r²SCAN predicts that a Ga atom (bonded to 4 O; 2.46 Å from the defect) at interstitial H (charge +1; as a hydroxyl; nearest metals Zn at 2.2 Å, Ga at 2.5 Å, Zn at 2.5 Å, Zn at 2.9 Å and Ga at 3.0 Å) in amorphous Ga-Zn oxide (Ga:Zn = 1:2) (remark: not checked against measurements; a learned potential made the glass; without the cell's charged background, about 0.2 eV higher per unit of positive charge; with the core hole its sign may differ) has an initial-state Ga 1s core-level shift (CLS) from the mean Ga binding energy in the defect-free film of 0.17 eV and a defect-induced initial-state shift in the Ga 1s binding energy of the same atom of 0.34 eV.

r²SCAN gives a Ga atom (bonded to 4 O; 3.75 Å from the defect) at an O vacancy (charge +2; the missing O was bonded to 4 Zn; nearest metals Zn at 2.3 Å, Zn at 2.5 Å, Zn at 2.7 Å, Zn at 2.7 Å and Ga at 3.3 Å) in amorphous Ga-Zn-O with Ga:Zn = 1:1 (remark: not checked against measurements; a learned potential made the glass; without the cell's charged background, about 0.2 eV higher per unit of positive charge; with the core hole its sign may differ) an initial-state Ga 1s core-level shift (CLS) from the mean Ga binding energy in the defect-free film of -0.07 eV and a defect-induced initial-state shift in the Ga 1s binding energy of the same atom of 0.15 eV.

r²SCAN predicts that a Ga atom (bonded to 4 O; 2.56 Å from the defect) at interstitial H (charge -1; as a hydroxyl; nearest metals Zn at 2.5 Å, Ga at 2.5 Å, Ga at 2.6 Å, Ga at 2.6 Å and Ga at 2.8 Å) in amorphous Ga-Zn-O with Ga:Zn = 5:1 (remark: not checked against measurements; a learned potential made the glass; metals trap two of the electrons; without the cell's charged background, about 0.2 eV higher per unit of positive charge; with the core hole its sign may differ) has an initial-state Ga 1s core-level shift (CLS) from the mean Ga binding energy in the defect-free film of -0.24 eV and a defect-induced initial-state shift in the Ga 1s binding energy of the same atom of 0.08 eV.

r²SCAN predicts that a Ga atom (bonded to 4 O; to 5 O without the defect; 2.58 Å from the defect) at an O vacancy (charge 0; the missing O was bonded to 1 In and 2 Ga; nearest metals Ga at 1.2 Å, In at 2.2 Å, Ga at 2.6 Å, Ga at 2.8 Å and Ga at 3.5 Å) in amorphous In-Ga-O with In:Ga = 1:2 (remark: not checked against measurements; a learned potential made the glass; with the core hole its sign may differ) has an initial-state Ga 1s core-level shift (CLS) from the mean Ga binding energy in the defect-free film of 0.25 eV and a defect-induced initial-state shift in the Ga 1s binding energy of the same atom of 0.39 eV.

r²SCAN predicts that a Ga atom (bonded to 4 O; 3.52 Å from the defect) at an O vacancy (charge 0; the missing O was bonded to 2 Ga and 2 Zn; nearest metals Zn at 1.6 Å, Zn at 1.6 Å, Ga at 1.9 Å, Ga at 2.5 Å and Ga at 3.5 Å) in amorphous Ga-Zn-O with Ga:Zn = 2:1 (remark: not checked against measurements; a learned potential made the glass; with the core hole its sign may differ) has an initial-state Ga 1s core-level shift (CLS) from the mean Ga binding energy in the defect-free film of -0.08 eV and a defect-induced initial-state shift in the Ga 1s binding energy of the same atom of 0.15 eV.

r²SCAN predicts that a Ga atom (bonded to 5 O; 3.36 Å from the defect) at interstitial H (charge -1; as a hydroxyl; nearest metals Ga at 2.5 Å, Ga at 2.5 Å, Ga at 2.8 Å, Ga at 2.9 Å and Ga at 3.1 Å) in amorphous Ga2O3 (remark: not checked against measurements; a learned potential made the glass; metals trap two of the electrons; without the cell's charged background, about 0.2 eV higher per unit of positive charge; with the core hole its sign may differ) has an initial-state Ga 1s core-level shift (CLS) from the mean Ga binding energy in the defect-free film of -0.13 eV and a defect-induced initial-state shift in the Ga 1s binding energy of the same atom of -0.40 eV.

r²SCAN predicts that a Ga atom (bonded to 4 O; 3.55 Å from the defect) at an O vacancy holding two H (charge +2; as one H on metal and a hydroxyl; the missing O was bonded to 2 In and 2 Ga; nearest metals Ga at 1.7 Å, In at 2.3 Å, In at 2.4 Å, Ga at 2.6 Å and In at 3.5 Å) in a-InGaZnO (In:Ga:Zn = 3:2:1) (remark: not checked against measurements; a learned potential made the glass; without the cell's charged background, about 0.2 eV higher per unit of positive charge; with the core hole its sign may differ) has an initial-state Ga 1s core-level shift (CLS) from the mean Ga binding energy in the defect-free film of 0.72 eV and a defect-induced initial-state shift in the Ga 1s binding energy of the same atom of 0.46 eV.

r²SCAN predicts that a Ga atom (bonded to 4 O; 3.40 Å from the defect) at an O vacancy with two H 3.9 and 4.1 Å away (charge 0; as two H on metals; the missing O was bonded to 3 Ga; the metals nearest to the vacant site are Ga at 2.1 Å, Ga at 2.1 Å, Ga at 2.8 Å, Ga at 2.9 Å and Ga at 2.9 Å) in amorphous In-Ga-O with In:Ga = 1:5 (remark: not checked against measurements; a learned potential made the glass; includes a lasting rearrangement of the glass; with the core hole its sign may differ) has an initial-state Ga 1s core-level shift (CLS) from the mean Ga binding energy in the defect-free film of 0.11 eV and a defect-induced initial-state shift in the Ga 1s binding energy of the same atom of 0.14 eV.

r²SCAN predicts that a Ga atom (bonded to 4 O; 3.54 Å from the defect) at an O vacancy (charge +2; the missing O was bonded to 2 In and 2 Ga; nearest metals Ga at 2.0 Å, Ga at 2.1 Å, In at 2.4 Å, In at 2.5 Å and Ga at 3.2 Å) in amorphous In-Ga-O with In:Ga = 1:1 (remark: not checked against measurements; a learned potential made the glass; without the cell's charged background, about 0.2 eV higher per unit of positive charge; with the core hole its sign may differ) has an initial-state Ga 1s core-level shift (CLS) from the mean Ga binding energy in the defect-free film of -0.03 eV and a defect-induced initial-state shift in the Ga 1s binding energy of the same atom of 0.10 eV.

r²SCAN gives a Ga atom (bonded to 4 O; 3.55 Å from the defect) at an O vacancy holding one H (charge -1; as H on metal; the missing O was bonded to 2 Ga and 2 Zn; nearest metals Ga at 1.6 Å, Zn at 1.7 Å, Zn at 2.0 Å, Ga at 2.5 Å and Zn at 3.4 Å) in a-InGaZnO₄ obtained at a quenching rate of 3 K ps⁻¹ (remark: not checked against measurements; a learned potential made the glass; it may ionize in a larger cell; metals trap two of the electrons, and in HSE06 such forms are almost never as stable as charge +1; without the cell's charged background, about 0.2 eV higher per unit of positive charge; with the core hole its sign may differ) an initial-state Ga 1s core-level shift (CLS) from the mean Ga binding energy in the defect-free film of 0.21 eV and a defect-induced initial-state shift in the Ga 1s binding energy of the same atom of -0.06 eV.

r²SCAN predicts that a Ga atom (bonded to 4 O; 3.56 Å from the defect) at an O vacancy holding one H (charge +1; as H on metal; the missing O was bonded to 3 In; nearest metals In at 2.0 Å, In at 2.1 Å, In at 2.4 Å, Ga at 3.1 Å and Zn at 3.3 Å) in a-InGaZnO (In:Ga:Zn = 2:3:1) (remark: not checked against measurements; a learned potential made the glass; without the cell's charged background, about 0.2 eV higher per unit of positive charge; with the core hole its sign may differ) has an initial-state Ga 1s core-level shift (CLS) from the mean Ga binding energy in the defect-free film of -0.05 eV and a defect-induced initial-state shift in the Ga 1s binding energy of the same atom of 0.00 eV.